amorphous In-Ga-Zn oxide (In:Ga:Zn = 3:2:1), O atom (bonded to 2 In, 1 Ga and 1 Zn; 2.76 Å from the defect) at an O vacancy (charge +2; the missing O was bonded to 1 In, 1 Ga and 1 Zn; nearest metals Ga at 2.2 Å, In at 2.5 Å, Zn at 2.6 Å, In at 3.1 Å and Ga at 3.5 Å) by DFT-r2SCAN (remark: not checked against measurements; a learned potential made the glass; without the cell's charged background, about 0.2 eV higher per unit of positive charge; with the core hole its sign may differ) → initial-state O 1s binding-energy shift (relative to its element's mean in the defect-free film) 0.77 eV, initial-state O 1s binding-energy shift (relative to the same atom without the defect) 0.31 eV
volume diffusion of Cl in fcc Au by RPBE (remark: the same calculation in r2SCAN missed its lab check) → migration barrier of the pair of substitutional Cl and a vacancy on Au sites 0.68 eV
corundum (aluminium oxide), Hf incorporated on the Al sublattice paired with a vacant O site, charge -1, spin 1, about C1 symmetry, nucleus: Al with 5 O at 1.83 to 2.07 Å, 2.65 Å from the atom with the most spin, mean of 2 alike by PBEsol on HSE06 geometries (remark: the ground state is unsure; the isotropic part lacks core polarization) → isotropic ²⁷Al hyperfine coupling a 158 MHz, axial ²⁷Al hyperfine coupling b (A∥ = a + 2b) 7.91 MHz
the reaction Co(CH2CHCH2)(CO)3* → Co(CH2CHCH2)(CO)2* + CO* on Co/Si-terminated CoSi(100) precovered with 15.4 H per nm², 1.56 nm² cell by rev-vdW-DF2 (remark: this method missed its lab check on clean surfaces' barriers; the clean surface's value is doubtful) → energy of the transition state less that on the clean surface, both relative to the gas 1.28 eV
Al3Y (space group P63/mmc, no. 194), interstitial O paired with a vacant Al site, in a hole beside the vacant site by DFT-PBEsol (remark: not checked against measurements) → formation energy relative to that of O's most stable site (extreme Al-rich limit, where a native defect costs no energy) 1.54 eV, formation energy relative to that of O's most stable site (extreme Y-rich limit, where a native defect costs no energy) 0.53 eV, formation energy relative to that of O's most stable site (chemical potentials midway between their two extremes) 1.03 eV
polar orthorhombic (Pca21) Hf0.5Zr0.5O2 with Y on 12.5% of the cation sites and F on 6.25% of the anion sites, stress-free, one quasi-random Hf14Zr14Y4O60F4 cell by r2SCAN+rVV10 → mean static permittivity (at fixed strain) 21.8, static permittivity along the long axis a (at fixed strain) 19.0, static permittivity along b (at fixed strain) 22.6, static permittivity along the polar axis c (at fixed strain) 23.9
RuCp2 adsorbate on the bare Ru(10-10) surface, coverage 1.09 per nm², intact by rev-vdW-DF2 (remark: at best metastable, as a reacted form is lower in r2SCAN+rVV10) → shortest bond from adsorbate C to surface Ru 2.36 Å
ordered Hf0.5Zr0.5O2 (space group Pc, no. 7), Ti incorporated on the Hf sublattice paired with interstitial H, polar orthorhombic phase, Hf and Zr in alternate (001) planes, charge -3, spin 1, about C1 symmetry, nucleus: Zr with 7 O at 2.07 to 2.34 Å, 3.4 Å from the atom with the most spin by DFT-HSE06 (remark: hardly checked against measurements for such a metal; the isotropic part lacks core polarization) → axial ⁹¹Zr hyperfine coupling b (A∥ = a + 2b) -0.24 MHz
outward diffusion of N at the ferromagnetic Co(0001) surface, the most weakly bound atom of an adsorbed layer of 10.5 N atoms/nm² (5 per cell), with the others left on the surface, from its most stable site up to 2.15 Å deep to that on the surface by rev-vdW-DF2 (remark: not checked against measurements; metastable, as a structure with another adatom moved lies lower; a lower route may have been missed) → overall barrier (without zero-point energy) 1.16 eV, zero-point correction to the barrier 0 eV, rate prefactor (300 °C) 6.5e+12 s⁻¹
titanium mononitride (space group Fm-3m, no. 225), In incorporated on the N sublattice, rich limits set by the pure elements or spontaneous vacancies, ignoring other compounds by DFT-r2SCAN (remark: not checked against measurements) → solution energy (Ti-rich, In from bulk In) 8.69 eV, solution energy (N-rich, In from bulk In) 10.90 eV
Al(CH3)2 adsorbed on Al-terminated γ-TiAl(110) precovered with 3.7 CH3CH(CH3)O per nm², 1.37 nm² cell by r2SCAN+rVV10//rev-vdW-DF2 (remark: the same calculation in rev-vdW-DF2 missed its lab check on clean surfaces; the layer rearranges into a higher form than its reference, and a lower one may exist; the search may have missed a lower arrangement of the layer; the slab's lower magnetic state isn't used) → formation energy (against Al(s), CH4(g) and H2(g)) 0.11 eV
amorphous In-Ga oxide (In:Ga = 1:1), In atom (bonded to 5 O; 3.35 Å from the defect) at an O vacancy (charge +2; the missing O was bonded to 1 In and 2 Ga; nearest metals In at 2.4 Å, Ga at 2.9 Å, In at 3.3 Å, Ga at 3.4 Å and Ga at 3.5 Å) by HSE06 on r2SCAN geometries (remark: such values missed their lab check, which had only other elements; a learned potential made the glass; includes a lasting rearrangement of the glass) → quadrupole coupling C_Q of ¹¹⁵In 214 MHz
amorphous In-Ga oxide (In:Ga = 1:2), Ga atom (bonded to 4 O; 3.19 Å from the defect) at an O vacancy holding two H (charge 0; as two H on metals; the missing O was bonded to 1 In and 2 Ga; nearest metals Ga at 2.0 Å, Ga at 2.2 Å, In at 2.3 Å, Ga at 2.8 Å and Ga at 3.5 Å) by DFT-r2SCAN (remark: such values missed their lab check; a learned potential made the glass; the sign means little, as η is near 1) → quadrupole coupling C_Q of ⁷¹Ga 21.1 MHz, field-gradient asymmetry η 0.91
monoclinic HfO2(001) sandwiched between Ti3AlC(001) electrodes, C atom (bonded to 6 Ti at 2.03 to 2.16 Å; 4.1 Å from the defect's centre; 2.0 Å into the electrode from the electrode's outer plane) at N on C's site (2.1 Å into the electrode from the electrode's outer plane) in a stack by r2SCAN ΔSCF (remark: atoms' shifts narrowly missed their lab check; one small model of the interface; the stack's own moments are left out) → core-level C 1s binding energy (from the Fermi level, calibrated to one measured line) 282.03 eV, core-level C 1s binding-energy shift (relative to the mean line inside the electrode without the defect) 0.04 eV
amorphous gallium-zinc oxide (1:1 Ga:Zn), Ga atom (neighbours O at 1.82, 1.87 and 1.92 Å; H at 1.54 Å; nearest metal Zn at 2.96 Å; 1.54 Å from the defect) at an O vacancy holding one H (charge -1; as H on metal; the missing O was bonded to 2 Ga and 1 Zn; nearest metals Zn at 1.7 Å, Ga at 1.7 Å, Ga at 2.1 Å, Zn at 3.4 Å and Ga at 3.5 Å) by HSE06 on r2SCAN geometries (remark: such values missed their lab check; a learned potential made the glass; metals trap two of the electrons) → quadrupole coupling C_Q of ⁷¹Ga -31.1 MHz, field-gradient asymmetry η 0.29
RuTi (space group Pm-3m, no. 221), Na in solid solution, rich limits set by the pure elements or spontaneous vacancies, ignoring other compounds by DFT-r2SCAN (remark: this method missed its lab check; this route is in doubt) → equilibrium activation energy of diffusion by Ru vacancies, from its most stable site (Ru-rich) 9.35 eV, equilibrium activation energy of diffusion by Ru vacancies, from its most stable site (Ti-rich) 5.24 eV
EtOH adsorbed on hydroxylated tetragonal SrTiO3(001), SrO-ended, with 3.3 OH that bridge two Sr and 3.3 lattice OH per nm², coverage 0.83 per nm², intact by r2SCAN+rVV10 (remark: the real surface's reconstruction is left out; the surface is metastable, as it has a lower form; at best metastable, as a reacted form is lower in r2SCAN+rVV10) → net Bader charge on the adsorbate -0.05 e, vacuum level shift on adsorption -0.15 eV
a-La2Si2O7, one H2O molecule, at one cell's bottleneck, in a ring of 2 La, 4 Si and 6 O atoms, centred 1.7 Å from the nearest atom of the undisturbed glass, closest contact H to O 1.52 Å by r2SCAN+rVV10 (remark: not checked against measurements; a learned potential made the glass; for the intact gas, which may also react with the glass; a lower path may be missing; the energy may include a settling of the glass; a lower site may be missing) → barrier to diffusion (highest point of the easiest path through the glass, relative to the lowest site) 1.83 eV
IrAl3 (space group P63/mmc), cleavage on the (10-10) plane, Na3As-type structure, a cut that shares one atomic plane's atoms between the two sides, with Al outermost on both sides by r2SCAN+rVV10 on r2SCAN geometries (remark: not checked against measurements) → relaxed work of separation (both faces together, in the 1×1 cell) 2.97 J/m²
h-boron nitride, O incorporated on the N sublattice paired with interstitial H, at the measured lattice, charge +1, Cs symmetry, atom: the defect's H, with 1 B as neighbours by DFT-r2SCAN → single-atom (Einstein) wavenumber (stiffest axis, with all other atoms held) 1603 cm-1, single-atom (Einstein) wavenumber (middle axis, with all other atoms held) 913 cm-1, single-atom (Einstein) wavenumber (softest axis, with all other atoms held) 792 cm-1
layered hexagonal AlN alloyed with Mg and W (25% and 8.33% of the cation sublattice, respectively), flat layers imposed, stress-free, one quasi-random Al32Mg12W4N48 cell by DFT-r2SCAN (remark: not checked against measurements; a structure has almost no gap, so the k-mesh may be too coarse) → energy relative to the wurtzite phase 111.9 meV per formula unit
amorphous 2:1:3 indium-gallium-zinc oxide, O atom (bonded to 1 In, 1 Ga and 1 Zn; 3.98 Å from the defect) at interstitial H (charge +1; as a hydroxyl; nearest metals Zn at 2.4 Å, In at 2.7 Å, In at 2.7 Å, Zn at 2.9 Å and Zn at 3.0 Å) by DFT-r2SCAN (remark: such values missed their lab check; a learned potential made the glass) → quadrupole coupling C_Q of ¹⁷O 4.66 MHz, field-gradient asymmetry η 0.40
gaseous SiCl(OMe)3, name: chlorotrimethoxysilane by G0W0@ωB97X-D3(BJ)//ωB97X-D3(BJ) → binding energy of occupied level 7 (counted from the highest, with levels of like energy grouped) 15.4 eV, binding energy of occupied level 8 (counted from the highest, with levels of like energy grouped) 15.6 eV, binding energy of occupied level 9 (counted from the highest, with levels of like energy grouped) 16.0 eV, binding energy of occupied level 10 (counted from the highest, with levels of like energy grouped) 16.3 eV, binding energy of occupied level 11 (counted from the highest, with levels of like energy grouped) 16.9 eV, binding energy of occupied level 12 (counted from the highest, with levels of like energy grouped) 18.3 eV
amorphous In-Ga-Zn oxide (In:Ga:Zn = 5:1:6), O atom (bonded to 2 In and 1 Zn at 1.94 to 2.15 Å), defect-free, quenched sample 7 by HSE06 on r2SCAN geometries (remark: such values missed their lab check; a learned potential made the glass) → quadrupole coupling C_Q of ¹⁷O 4.80 MHz